ScInAl2N4 in P2/m | PBE (remark: doubtful: it includes the strain energy of another functional's geometry) | heat of formation -0.9 eV/atom
GeBi2SeTe3, sheet | LDA (remark: doubtful) | CBM depth below vacuum 4.5 eV
Ga2AlN3 in Cm, biaxial ε∥ = +0.75%, (001) plane | PBE | maximum first-shell bond length around aluminum 1.931 angstrom | relative change in the (001) interplanar spacing -0.525 %
FeCo4 in C2/m, [100] axis strained by +3%, remaining dimensions unchanged | optB88-vdW | net magnetic moment μ 1.8 Bohr magnetons per atom; vs lab value: unstrained Fe0.2Co0.8 (alloy): saturation moment per atom = 1.95 μB